aqueous AlCl2(H2O)-OAl(OH)2(H2O), before any attack on the bond shown by the dash by ωB97M-V/SMD//B3LYP-D4 -> Al(central)–O(leaving) Wiberg index 0.43, q$_{IAO}$(central Al) 1.28 e, IAO charge q(O) of the leaving atom -0.89 e, highest occupied MO energy -10.762 eV, LUMO energy (may be a diffuse state) 0.358 eV
interstitial Hf in amorphous Ta$_{50}$C$_{25}$N$_{25}$, largest-void insertion with ionic relaxation, mean of the per-site values by r²SCAN (remark: not checked against measurements; a learned potential made the glass) -> solution energy referenced to bulk Hf -1.02 eV
hydroxylated α-Al2O3(1-102), with 4.1 terminal OH and 4.1 bridging OH per nm², band of the O-H stretch of hydrogen-bonded OH bonded to three Al (the highest in wavenumber of 3 such; one mode per cell) at the reacting site after the step O-H* + SiMe3(NMe2) → O-SiMe3* + HNMe2, 1.2 nm² cell by GGA-PBEsol (remark: not checked against measurements; the product may have lower forms; rough, from few k-points) -> integrated IR absorption intensity per cell, summed over both in-plane polarisations 2000 km/mol
hydroxylated anatase TiO2(001), with 4.7 terminal OH per nm², reaction O-Ti(OMe)3* + H2O → O-Ti(OH)(OMe)2* + MeOH (co-reactant's ligand exchange; following O-H* + Ti(OMe)4 → O-Ti(OMe)3* + MeOH; the grafted Ti is bonded to one O and one OH of the surface), 1.28 nm² cell by r²SCAN+rVV10 -> Ti–O distance for the bond formed in the reaction, in the product 1.90 Å, H–O distance for the bond formed in the reaction, in the product 1.01 Å
zinc-blende CdTe (F-43m), Ir on Cd's site by r²SCAN+rVV10 (remark: the spin is unsure) -> number of unpaired electrons (q = +2) 1, number of unpaired electrons (q = 0) 3, number of unpaired electrons (q = -1) 2, m$_{loc}$(Ir), q = +2, PAW-sphere projection 0.47 μ_B, m$_{loc}$(Ir), q = 0, PAW-sphere projection 1.58 μ_B, m$_{loc}$(Ir), q = -1, PAW-sphere projection 1.15 μ_B
bare, unpassivated (100) TiN, surface Ti atom (bonded to 5 N, and to C of the adsorbate; 0.1 Å above the adsorbate-free surface's top heavy atom) beside the adsorbed product of the step GaMe3 → GaMe2* + Me*, adsorption density 0.86 nm⁻² by r²SCAN+rVV10 (remark: the program warned about the relaxation's electronic state; the product may have lower forms) -> shortest Ti–N bond 2.11 Å, distance from Ti to its farthest bonded N neighbor 2.29 Å, d(Ti–C_ads) 2.15 Å
diamond (C), Sn$_\text{C}$-O$_\text{C}$, charge 0, Cs symmetry, atom: the defect's O, with 2 C and 1 Sn as neighbours by r²SCAN -> Einstein frequency along the stiffest axis (all other atoms fixed) 914 cm-1, single-atom vibrational frequency along the axis of intermediate stiffness with all other atoms frozen 898 cm-1, ν̃_E (softest axis, all other atoms fixed) 497 cm-1
non-crystalline In–Ga–Zn oxide with [In]:[Ga]:[Zn] = 1:1:2, Ga atom (bonded to 4 O at 1.80 to 1.89 Å) (the highest in coupling of 3 such), quenched sample no. 8, free of defects by LAK on r²SCAN geometries (remark: such values missed their lab check; a learned potential made the glass) -> nuclear quadrupole coupling constant C_Q of ⁷¹Ga 20.0 MHz
wurtzite GaN (P63mc), Mn on Ga's site next to interstitial N, charge -1, spin 2, about Cs symmetry, nucleus: Ga with 4 N at 1.91 to 1.97 Å, 3.26 Å from the atom with the most spin by r²SCAN on HSE06 geometries (remark: the isotropic part lacks core polarization; in a test radical the isotropic part was over 25% off the all-electron value) -> gallium-69 contact hyperfine constant 9.13 MHz, axial hyperfine coupling constant b of ⁶⁹Ga (with A∥ = a + 2b) 0.70 MHz
In substituting for Al near the a-Al$_2$O$_3$/a-In$_3$GaZn$_2$O$_8$ interface, 4.5 Å into the amorphous Al2O3 from interface 2, at a site bonded to 5 O, Fermi level at the VBM of amorphous In3GaZn2O8, against tetragonal In and fcc Al by HSE (remark: one site in one model; a hybrid's energy for a metal is a doubtful reference; not checked against measurements) -> defect formation energy in charge state 0 4.25 eV
a-InGaO (In:Ga = 2:1), O atom (bonded to 2 In and 1 Ga; 2.48 Å from the defect) at an O vacancy (charge +2; the missing O was bonded to 4 In; nearest metals In at 2.3 Å, In at 2.3 Å, In at 2.5 Å, In at 2.7 Å and Ga at 3.8 Å) by r²SCAN (remark: such values missed their lab check; a learned potential made the glass) -> ¹⁷O QCC (C_Q) 5.21 MHz, EFG asymmetry parameter η 0.87
Nb (Im-3m, #229), F trapped at a vacancy, F at a site neighboring 5 Nb by r²SCAN -> shortest fluorine-niobium distance 2.26 Å, d(F–V_Nb) with the vacancy at the nearest ideal Nb site 1.32 Å
monoclinic ZrO2 (P21/c), La on Zr's site next to Ti on Zr's site, charge -2, spin 1/2, about C1 symmetry, nucleus: Ti with 7 O at 1.92 to 2.66 Å, part of the defect and with the most spin by HSE (remark: transition-metal guests' couplings missed their lab check; much of the isotropic part may be the PAW potential's error; the orbital term is left out, and may be large) -> ⁴⁷Ti isotropic hyperfine coupling constant 44.9 MHz
wurtzite-structure ZnO with 8.33% of its cation sites occupied by Cd, (0001) film, biaxial strain ε = +3%, one Zn$_{44}$Cd$_4$O$_{48}$ quasirandom cell, no domain walls by r²SCAN+rVV10 (remark: not checked against measurements) -> C$_{11}$ 195 GPa, C$_{12}$ 118 GPa, C$_{13}$ 106 GPa, C$_{33}$ 148 GPa, C$_{44}$ 41 GPa
4H-SiC, Vac$_\text{C}$-B$_\text{C}$, C_k–C_k site pair, M(q = 0) = 1 μ_B, M(q = -1) = 0 μ_B by HISS -> generalised configuration coordinate offset ΔQ between the 0 and -1 charge states 1.95 amu^½ Å, maximum ionic displacement between the 0 and -1 charge states 0.17 Å
Ni(PF3) adsorbed on Ni-terminated δ-Ni2Si(100) (axes b < a < c) precovered with 1.9 PF3 per nm², 1.05 nm² cell by rev-vdW-DF2 -> shortest Ni–Si bond length between adsorbate and surface 2.33 Å, shortest bond between an Ni atom of the adsorbate and an Ni atom of the surface 2.38 Å, nickel–phosphorus bond length in the adsorbate 2.08 Å, fluorine–phosphorus bond length in the adsorbate 1.58 Å
SiCl$_2$SiCl$_3$ adsorbed on the Si-terminated HfSi(210) surface (b < c < a) by optB88-vdW//rev-vdW-DF2 (remark: the same calculation in rev-vdW-DF2 missed its lab check; some starts fell apart, so it may be short-lived) -> E$_{form}$ (ref. HCl(g), SiH$_4$(g), H$_2$(g)) -6.52 eV
Nb6/Rh(111), most favorable adsorption geometry found, cluster unreacted with the surface by GGA-PBEsol (remark: the same calculation in r2SCAN+rVV10 missed its lab check) -> average adatom–adatom binding energy per atom of the cluster, isolated-adatom reference (positive = attractive) -0.23 eV, E_(N−1) + E$_1$ − E$_N$ (adsorbed clusters and isolated adatom) -0.12 eV, energy per atom relative to the bulk metal 0.26 eV, energy required to break up into separate 4- and 2-atom clusters on the surface 0.18 eV, energy required to break up into separate 3- and 3-atom clusters on the surface 0.05 eV
amorphous In-Ga-Zn oxide (In:Ga:Zn = 1:4:1), O atom (bonded to 2 Ga and 1 Zn; to 2 Ga and 2 Zn without the defect; 3.24 Å from the defect) at interstitial H (charge -1; as a hydroxyl; nearest metals Zn at 2.7 Å, In at 2.7 Å, In at 3.1 Å, Zn at 3.2 Å and Ga at 3.3 Å) by r²SCAN (remark: not checked against measurements; a learned potential made the glass; metals trap two of the electrons, and in HSE06 such forms are almost never as stable as charge +1; without the cell's charged background, about 0.2 eV higher per unit of positive charge; with the core hole its sign may differ) -> O 1s BE shift (initial state only) vs. mean O BE of the defect-free film 0.09 eV, change in the atom's initial-state O 1s binding energy on introducing the defect -0.28 eV
O vacancy near the interface of SiO$_2$ on Si$_{0.75}$Ge$_{0.25}$(110) strained to Si, 0.1 Å into the Si0.75Ge0.25 from interface 1, total charge 0, reaction: Si-Si + H2 → Si-H + H-Si by RPBE + transition-state theory with a kT/h prefactor (remark: one path at one site in one model; not checked against measurements) -> log10(k$_f$/s⁻¹) with zero-point energy correction at 125 °C -15.6, log10(k$_f$/s⁻¹) with zero-point energy correction at 400 °C -3.7, log10 of the ZPE-corrected reverse rate constant in s⁻¹ at 125 °C -15.7, log10 of the ZPE-corrected reverse rate constant in s⁻¹ at 400 °C -3.8
diamond-cubic Ge (Fd-3m), Cr on Ge's site, neutral, 2 unpaired electrons, 1e20 defects/cm³ by r²SCAN + T-matrix and Boltzmann transport (remark: this method missed its lab check; leaves out scattering by the defect's spin or reorientation) -> phonon thermal conductivity degradation (T = 300 K) 37 %, excess thermal resistivity at 300 K 9.7 m K/kW
amorphous In-Zn oxide (In:Zn = 2:1), O atom (bonded to 3 In at 2.05 to 2.09 Å), defect-free, quenched sample 7 by r²SCAN with semicore states (remark: such values missed their lab check; a learned potential made the glass) -> ¹⁷O QCC (C_Q) 2.99 MHz
substitutional Sc at a lattice site 2.3 Å below the stepped Ru(10-15) surface by RPBE on rescaled rev-vdW-DF2 geometries (remark: the same calculation in rev-vdW-DF2 missed its lab check on pure metals) -> substitutional formation energy E$_{form}$ (Sc supplied by solid scandium, Ru removed to solid ruthenium) -0.62 eV, solute segregation energy (zero at the corresponding site 3.9 Å deep, negative where this site is more stable) -0.18 eV
Pd$_2$Si (P-62m, #189), Y diffusion via vacancies, substitutional on the Pd site, paired with a Pd vacancy, chemical potentials limited by the elemental phases or spontaneous vacancy formation, competing compounds neglected by RPBE on r²SCAN geometries (remark: the same calculation in r2SCAN missed its lab check; diffusion in real samples may be far faster) -> diffusion activation energy at the equilibrium vacancy concentration under Pd-rich conditions 2.30 eV, diffusion activation energy at the equilibrium vacancy concentration under Si-rich conditions 1.31 eV
bare Cu2O(111), O atom (in C5HF6O2; bonded to C, and to Cu of the surface; one of 2 alike) of reacted hexafluoroacetylacetone (enol) (split into C5HF6O2 (on Cu) and H (on O)), coverage 0.81 per nm² by HSE06 ΔSCF on r²SCAN+rVV10 geometries (remark: its lab check passed, but had no case like this; another termination may be more stable; the surface is metastable, as it has a lower form; includes a rearrangement of the slab; other products may be lower; less sure, as electrons probably drifted into a level that the hole pulls down) -> O 1s core ionization energy (relative to the vacuum level of the surface with no adsorbate, calibrated using one experimental peak) 537.40 eV, O 1s CLS relative to the substrate component 1.73 eV
amorphous In-Ga-Zn oxide (In:Ga:Zn = 2:1:2), O atom (bonded to 2 In, 1 Ga and 1 Zn; to 1 In, 1 Ga and 1 Zn without the defect; 2.54 Å from the defect) at interstitial H (charge -1; as H on metal; nearest metals Zn at 1.7 Å, Zn at 1.8 Å, In at 3.0 Å, Ga at 3.0 Å and In at 3.2 Å) by LAK on r²SCAN geometries (remark: such values missed their lab check; a learned potential made the glass; usually not the lowest form at this charge) -> ¹⁷O QCC (C_Q) -3.30 MHz
bare CoSi2(111), ending in a Si-Co-Si trilayer, ordered monolayer of the amine C6H7N (R-NH2 → RNH2*, R = phenyl), coverage 4.1 molecules nm⁻², 2 per surface cell by optB88-vdW on rev-vdW-DF2 geometries (remark: not checked against measurements; noisy by about 0.05 eV) -> Φ$_{bare}$ 5.31 eV
reaction Al(C2H5)(acac)* → Al(acac)* + C2H5* on Al/Cu-terminated η2-CuAl(001) (axes b < c < a), acac: acetylacetonate by r²SCAN+rVV10//rev-vdW-DF2 (remark: this method puts whole depositions too far uphill) -> surface reaction energy ΔE, each adsorbate in its own cell 0.70 eV
HfSiO4 (I41/amd), Cu on Hf's site, charge 0, spin 3/2, about Cs symmetry, nucleus: O with 1 Si at 1.63 Å, 1 Cu at 1.98 Å and 1 Hf at 2.27 Å, 1.98 Å from the atom with the most spin by DD-PBE0 on HSE06 geometries (remark: a lower, rearranged state exists; the ground state is unsure) -> isotropic ¹⁷O hyperfine constant A$_{iso}$ -24.6 MHz, anisotropic part b of the ¹⁷O hyperfine interaction (A∥ = a$_{iso}$ + 2b) -6.78 MHz, oxygen-17 quadrupole coupling constant (QCC) 4.86 MHz, ∫(ρ↑ − ρ↓) dV over the atom's Voronoi cell 0.117 electrons
non-crystalline In–Ga–Zn oxide with [In]:[Ga]:[Zn] = 4:1:1, O atom (bonded to 3 In and 1 Zn; to 3 In without the defect; 2.84 Å from the defect) at an O vacancy with one H 4.1 Å away (charge -1; as H on metal; the missing O was bonded to 3 In and 1 Ga; the metals nearest to the vacant site are In at 1.6 Å, In at 1.7 Å, In at 2.5 Å, In at 3.3 Å and In at 3.4 Å) by LAK on r²SCAN geometries (remark: such values missed their lab check; a learned potential made the glass; it may ionize in a larger cell; metals trap two of the electrons, and in HSE06 such forms are almost never as stable as charge +1) -> ¹⁷O QCC (C_Q) -1.78 MHz
a-InZnO (In:Zn = 1:3), O atom (bonded to 3 Zn; to 1 In and 3 Zn without the defect; 2.14 Å from the defect) at interstitial H (charge -1; as a hydroxyl; nearest metals In at 2.6 Å, Zn at 2.7 Å, In at 2.7 Å, Zn at 2.9 Å and Zn at 2.9 Å) by LAK on r²SCAN geometries (remark: such values missed their lab check; a learned potential made the glass; it may ionize in a larger cell; metals trap two of the electrons, and in HSE06 such forms are almost never as stable as charge +1; includes a lasting rearrangement of the glass; the sign means little, as η is near 1) -> ¹⁷O QCC (C_Q) -2.90 MHz
non-crystalline In–Ga–Zn oxide with [In]:[Ga]:[Zn] = 3:2:1, O atom (neighbours Ga at 1.88 Å (which has 4 O), Zn at 1.97 Å (4 O), In at 2.05 Å (5 O); 2.72 Å from the defect) at an O vacancy (charge 0; the missing O was bonded to 1 In and 2 Ga; nearest metals Ga at 1.5 Å, In at 1.9 Å, Ga at 2.2 Å, Ga at 3.4 Å and Ga at 3.5 Å), spectrum broadened by 1 eV, photon energies calibrated using the experimental ZnO peak by r²SCAN with half a core hole (remark: such values missed their lab check; a learned potential made the glass) -> X-ray absorption onset E$_{onset}$ at the O K edge (0.25 Mb criterion) 531.57 eV, center of gravity of the O K-edge absorption from 528 to 548 eV 538.74 eV, 1st peak energy in O K-XANES (of 3 peaks) 534.6 eV, energy of the 2nd of 3 maxima in the oxygen K-edge X-ray absorption spectrum 536.7 eV, O K-edge photoabsorption peak location (no. 3 of 3) 545.8 eV